First-principles data

Calculations on the (100) surface plane of α-Li2Te2O5 (slab: large) with the study of adsorption in HSE06 (starting from r2SCAN's structures) yield an E_ads of OH (HSE06) of 2.09 eV.
With r2SCAN+rVV10, we obtain for the (01-12) surface plane of Na1 Pb12 S14 W1 (R-3) a surface energy per unit area of 0.48 J/m².
Calculations on Au1 F6 Sb1 (P-1) with r2SCAN+rVV10 yield a magnetic moment of 0.00 μB/atom.
With HSE06, as a correction to r2SCAN+rVV10, we obtain for the (010) surface plane of Cl2 F1 Ni2 O4 Sc1 Sr2 (Cmcm) (against: Si) an ionization energy (HSE06) of 5.75 eV and a depth of the HSE06 conduction band minimum below the vacuum level of 1.43 eV.
Calculations on Hf2 O6 Te1 (P21) with r2SCAN+rVV10 yield a STH binding energy of 0.42 eV and a hole polaron level above the VBM of 1.35 eV.
Calculations on C7 Hf4 Lu2 O1 Ta2 (R-3m) (without spin polarization) with r²SCAN yield a density of 12.82 g/cm³, an E_coh of 7.89 eV atom⁻¹ and an electronic DOS g(EF) of 0.168 per eV per atom.
Calculations on the (001) surface of Ca2GaTaO6 (P21/c) (against: SiC) with band alignment (HSE06, as a correction to r2SCAN) (remark: from the mean of two faces 2.0 eV apart; about 1.8 eV more on a face of like energy) yield a hole barrier height Φh from cubic-phase SiC (HSE06) of 0.10 eV and a HSE06 minimum band offset with respect to cubic SiC of 0.10 eV.
With r²SCAN, we obtain for Ti2AuN MAX phase a density of 9.55 g/cm³, an energy relative to competing phases of 38 meV/atom, an E_coh of 5.60 eV atom⁻¹ and an electronic DOS g(EF) of 0.37 per eV per atom.
With a fit to the RPA's screening (on r2SCAN's bands), we obtain for HgZnSi2As4 (I-4) a screening wave vector of 1.21 Å⁻¹.
Calculations on Be1 In2 S4 Si1 (P-1) with r²SCAN yield a cell volume per atom of 23.9 Å³ per atom.
In experiments on Ge1 Se1 (Pnma), the formation enthalpy is -50.3 kJ/mol (298.15 K). With r2SCAN+rVV10, we obtain for Ge1 Se1 (Pmmn) a formation enthalpy of -0.19 eV atom⁻¹.
With r2SCAN+U, we obtain for the (20-5) surface plane of Al4 Cu3 O8 (P21/c) a surface energy per unit area of 1.42 J/m².
Calculations on Mo13 Ni1 S26 (R3) with HSE06+D3 yield a magnetic moment of 0.00 μB/atom.
Calculations on K2WO3 (Immm) with r2SCAN+rVV10 yield a density of 5.50 g/cm³, an energy relative to competing phases of 181 meV/atom, an E_coh of 5.07 eV atom⁻¹ and an electronic DOS g(EF) of 0.15 per eV per atom.
With PBEsol, we obtain for Hf1 N1 Zr4 (C2/c) a G-modulus of 55 GPa and a modulus of elasticity of 143 GPa.
Calculations on Ac3 As1 S2 (I4/mmm) with r²SCAN yield a density of 7.54 g/cm³, an energy relative to competing phases of 13 meV/atom, an E_coh of 5.36 eV atom⁻¹ and an electronic DOS g(EF) of 0.39 per eV per atom.